DFT results

[r2SCAN+rVV10] He2NiO2 (space group R-3m): mass per unit volume = 2.66 g/cm³, cohesive energy = 2.66 eV/atom
[hybrid DFT (HSE06)] thallium monofluoride (space group Pbcm): calculated direct band gap = 4.49 eV, mass per unit volume = 7.34 g/cm³, decomposition energy ΔE_d (compound minus competing phases) = -176 meV/atom [experimental value: density = 8.23 g/cm³ (277 K)]
[r2SCAN+rVV10] PbB2O3F2 (space group Pmn21): magnetization M = 0.00 Bohr magnetons per atom
[r2SCAN+rVV10] vanadium dioxide fluoride (space group Pmmn): magnetization M = 0.00 Bohr magnetons per atom
[DFT (r2SCAN)] LiBiF6 (space group R-3): shear modulus G = 19 GPa, Young's modulus (Y) = 43 GPa
[DFT (r2SCAN)] LuPaIr2 (space group Amm2): mass per unit volume = 16.04 g/cm³, decomposition energy ΔE_d (compound minus competing phases) = 17 meV/atom, cohesive energy = 7.23 eV/atom, density of states at the Fermi level = 0.80 per eV per atom
[r2SCAN+rVV10] Rb2HgGeTe4 (space group I-42m): shear modulus G = 11 GPa, Young's modulus (Y) = 27 GPa
[DFT (r2SCAN)] MoMn2Al2Si4 (space group C222): calculated direct band gap = 0.79 eV
[DFT (PBE)] AgAlI4 (space group I-4): magnetization M = 0.00 Bohr magnetons per atom
[r2SCAN+U] CrWF6 (space group Fm-3m): magnetization M = 0.00 Bohr magnetons per atom
[hybrid DFT (HSE06)] caesium tetrachlorogallate (space group I-4): calculated electronic band gap = 6.05 eV
[hybrid DFT (HSE06)] MgBe2Se3 (space group Cmc21): calculated direct band gap = 4.14 eV
[r2SCAN+U] AgNiCl4 (space group P2/m): calculated electronic band gap = 0.14 eV
[DFT (r2SCAN)] Mn4PtAu (space group P4/mmm): highest magnetic moment on any atom = 3.98 μ_B, spontaneous magnetization = 0.00 T, absolute DOS spin polarization at E_F = 0.0 %, min(E_non-FM) − E_FM = -365 meV per magnetic atom
[DFT (r2SCAN)] Co3OF5 (space group P21/m): highest magnetic moment on any atom = 2.71 μ_B, spontaneous magnetization = 0.00 T, min(E_non-FM) − E_FM = -31 meV per magnetic atom
[DFT (r2SCAN)] hexagonal yttrium manganate (space group P63cm) (remark: the magnetic order is undecided): magnetization M = 0.27 Bohr magnetons per atom [experimental value: YMnO3 (hexagonal, P63cm): saturation moment per atom = 0.04 μB (in a saturating field, average per Mn over oxygen-deficient strained film on Al2O3 with coexisting ferromagnetic and antiferromagnetic regions, SQUID magnetometry)]